{"compound": "RbMn2CuAs2", "space_group": "#129", "method": "r²SCAN", "mass density [g/cm^3]": 5.26, "E_hull (compound itself excluded from the hull) [meV atom⁻¹]": 93, "cohesive energy Ec [eV/atom]": 3.23}
{"compound": "orthorhombic RuB2", "method": "r²SCAN", "mass density [g/cm^3]": 7.58, "E_hull (compound itself excluded from the hull) [meV atom⁻¹]": -14, "cohesive energy Ec [eV/atom]": 6.54, "N(EF) [per eV per atom]": 0.18, "expt.": "density 7.567 g/cm³ (X-ray)"}
{"compound": "La2Al2SeS5", "space_group": "#26", "method": "PBE", "mass density [g/cm^3]": 4.42, "E_hull (compound itself excluded from the hull) [meV atom⁻¹]": 64, "cohesive energy Ec [eV/atom]": 4.90}
{"compound": "KFeN", "space_group": "#129", "method": "r2SCAN+rVV10", "mass density [g/cm^3]": 2.68, "E_hull (compound itself excluded from the hull) [meV atom⁻¹]": 107, "cohesive energy Ec [eV/atom]": 3.60, "N(EF) [per eV per atom]": 0.34}